{"compound": "tetragonal CoMn3Ti4", "space_group": "P4/mmm", "method": "DFT (r2SCAN)", "interband ε2 (3 eV)": 24, "interband ε2 (5 eV)": 11}
{"compound": "tetragonal GaRu2Y3", "space_group": "P4/mmm", "method": "DFT (r2SCAN)", "interband ε2 (0.5 eV)": 19, "interband ε2 (0.75 eV)": 14, "interband ε2 (1 eV)": 12, "interband ε2 (1.25 eV)": 23, "interband ε2 (1.5 eV)": 21, "interband ε2 (2 eV)": 14}
{"compound": "orthorhombic B4ScTa", "space_group": "Immm", "method": "DFT (r2SCAN)", "interband ε2 (3 eV)": 14, "interband ε2 (5 eV)": 8.8}
{"compound": "tetragonal AgPd8", "space_group": "I4/mmm", "method": "DFT (r2SCAN)", "interband ε2 (3 eV)": 9.5, "interband ε2 (5 eV)": 5.1}
{"compound": "tetragonal La2Sb", "space_group": "I4/mmm", "method": "r2SCAN+rVV10", "interband ε2 (0.5 eV)": 41, "interband ε2 (0.75 eV)": 25, "interband ε2 (1 eV)": 22, "interband ε2 (1.25 eV)": 20, "interband ε2 (1.5 eV)": 15, "interband ε2 (2 eV)": 12}
{"compound": "SrAgZnGe2", "space_group": "I-4m2", "method": "DFT (r2SCAN)", "interband ε2 (0.5 eV)": 8.9, "interband ε2 (0.75 eV)": 12, "interband ε2 (1 eV)": 12, "interband ε2 (1.25 eV)": 12, "interband ε2 (1.5 eV)": 21, "interband ε2 (2 eV)": 15}
{"compound": "hexagonal Nb3O6Sn", "space_group": "P63/mcm", "method": "DFT (r2SCAN)", "interband ε2 (0.5 eV)": 0.96, "interband ε2 (0.75 eV)": 0.86, "interband ε2 (1 eV)": 0.77, "interband ε2 (1.25 eV)": 0.50, "interband ε2 (1.5 eV)": 0.05, "interband ε2 (2 eV)": 2.2}
{"compound": "trigonal Al2Ge2Sr", "space_group": "P-3m1", "method": "DFT (r2SCAN)", "interband ε2 (3 eV)": 26, "interband ε2 (5 eV)": 14}
{"compound": "cubic HfInPtRh", "space_group": "F-43m", "method": "DFT (r2SCAN)", "interband ε2 (3 eV)": 15, "interband ε2 (5 eV)": 13}
{"compound": "rhombohedral Pd4PtSn10", "space_group": "R-3m", "method": "DFT (r2SCAN)", "interband ε2 (0.5 eV)": 47, "interband ε2 (0.75 eV)": 31, "interband ε2 (1 eV)": 20, "interband ε2 (1.25 eV)": 17, "interband ε2 (1.5 eV)": 22, "interband ε2 (2 eV)": 31}
{"compound": "tetragonal Ga2Rh3Ta", "space_group": "P4/mmm", "method": "DFT (r2SCAN)", "interband ε2 (0.5 eV)": 17, "interband ε2 (0.75 eV)": 18, "interband ε2 (1 eV)": 23, "interband ε2 (1.25 eV)": 28, "interband ε2 (1.5 eV)": 27, "interband ε2 (2 eV)": 23}
{"compound": "tetragonal B2Ru5Sc2Zr", "space_group": "P4/mbm", "method": "DFT (r2SCAN)", "interband ε2 (0.5 eV)": 128, "interband ε2 (0.75 eV)": 58, "interband ε2 (1 eV)": 34, "interband ε2 (1.25 eV)": 23, "interband ε2 (1.5 eV)": 15, "interband ε2 (2 eV)": 14}
{"compound": "tetragonal RhSrZn", "space_group": "P4/nmm", "method": "DFT (r2SCAN)", "interband ε2 (0.5 eV)": 17, "interband ε2 (0.75 eV)": 20, "interband ε2 (1 eV)": 17, "interband ε2 (1.25 eV)": 17, "interband ε2 (1.5 eV)": 14, "interband ε2 (2 eV)": 13}
{"compound": "hexagonal BaLaZn4", "space_group": "P6/mmm", "method": "DFT (r2SCAN)", "interband ε2 (3 eV)": 7.7, "interband ε2 (5 eV)": 5.3}
{"compound": "Mg3PdGa12", "space_group": "P4/mmm", "method": "DFT (r2SCAN)", "interband ε2 (0.5 eV)": 172, "interband ε2 (0.75 eV)": 130, "interband ε2 (1 eV)": 101, "interband ε2 (1.25 eV)": 64, "interband ε2 (1.5 eV)": 40, "interband ε2 (2 eV)": 21}
{"compound": "orthorhombic Cu2Ga3Sc3", "space_group": "Cmcm", "method": "DFT (r2SCAN)", "interband ε2 (3 eV)": 10, "interband ε2 (5 eV)": 9.4}